Calculated properties

TiSn2SiO8 in P3m1
functional: WC
electron effective mass: 0.73 m₀

CrB, (001)-cut slab, about 7 Å thick
functional: PBEsol
remark: doubtful
density of states N(E) averaged over approximately E_F ± 0.2 eV: 1.012 states/eV per atom

MnFeNi in I4mm, (110) face, 8.6 Å film
functional: PBEsol
remark: doubtful
mean nearest-neighbor separation: 2.418 angstrom
slab thickness between the outermost nuclei: 7.526 angstrom
shortest interatomic contact: 2.399 angstrom

ZnAs2 in I4122
functional: PBE
calculated energy gap: 0.4 eV
experiment: ZnAs2 (P21/c): band gap = 0.9 eV (298 K)

TaSi5C6 in P3m1
functional: PBEsol
density of states N(E) averaged over approximately E_F ± 0.4 eV: 0.186 states/eV per atom

Mg8Te3SSe4 in R-3m
functional: PBEsol
ΔE_f: -1.1 eV/atom

La4AlGa3O12 in R-3
functional: PBE+D3(BJ)
remark: doubtful: it includes the strain energy of another functional's geometry
ΔE_f: -2.9 eV/atom

IrMoO5 in Amm2
functional: SevenNet-0 (machine-learned potential)
lowest Γ-point phonon frequency excluding acoustic modes (imaginary reported as negative): 81.81 cm⁻¹

SiO2 in C2, P substituting for O (site 3 of 5), 1 in 16
functional: PBEsol
remark: doubtful
ΔE_sub: 6.0 eV

Ge in R-3m, neutral interstitial F atom, under +2% of biaxial strain in the (111) plane, 32-atom cell
functional: PBE
calculated electronic gap between occupied and empty levels: 0.000 eV

Fe3CoPdNi in Cm, (010) surface, 5.4 Å film
functional: PBEsol
magnetic moment per atom: 1.9 μB/atom

alpha-NiS, (10-10) face, 6.0 Å film
functional: LDA
remark: doubtful
density of states N(E) averaged over approximately E_F ± 0.2 eV: 0.550 states/eV per atom

Al7P2As5 in R3m, Mg substituting for Al (site 1 of 7), 1 in 21
functional: r2SCAN
ΔE_sub: 1.0 eV

InSb in P3m1, Ge substituting for In, 1 in 18
functional: PBEsol
a-axis lattice constant: 4.607 angstrom
c lattice constant: 7.511 angstrom
mean distance between the dopant and its 4 nearest neighbours: 2.729 angstrom
change in average atomic volume: -0.540 %

ordered WS1.5Te0.5 in Pmn21, 2D sheet, 2 layers
functional: HSE06@PBE
calculated smallest valence-to-conduction band gap at the same k-point: 1.274 eV

RuIr in P-6m2
functional: PET-OMat-S (machine-learned potential)
ΔE_f: 0.0 eV/atom

TiSnSe4 in Pmn21
functional: r2SCAN
density of states N(E) averaged over approximately E_F ± 0.4 eV: 0.301 states/eV per atom

BiSbSeTe2 in R3m, sheet, 1 layer
functional: PBE+D3(BJ)
mean nearest-neighbor separation: 2.971 angstrom
z_max − z_min of the atomic positions: 7.373 angstrom
a-axis lattice constant: 4.205 angstrom

HfZr2TiN4 in I4/mmm, neutral N vacancy defect (next to 2 Hf, 2 Ti and 2 Zr), 32-atom cell, from the pure elements
functional: PBEsol
formation energy E_f: 3.3 eV

Nb3B2 in P4/mbm
functional: PBEsol
density of states N(E) averaged over approximately E_F ± 0.4 eV: 0.322 states/eV per atom

GaAl6As7 in Cm, neutral As vacancy (site 3 of 7), 42-atom cell
functional: r2SCAN
remark: doubtful
calculated widest gap in the density of states around E_F: 0.590 eV

3C-SiC in F-43m, (110) surface, 10.8 Å film, hydrogen-capped
functional: PBEsol
electron affinity: 3.4 eV

GaVC2 in P63mc
functional: PBEsol
a-axis lattice constant: 3.317 angstrom

InGaAl2P3As in Cm
functional: PBE0
calculated energy gap: 2.5 eV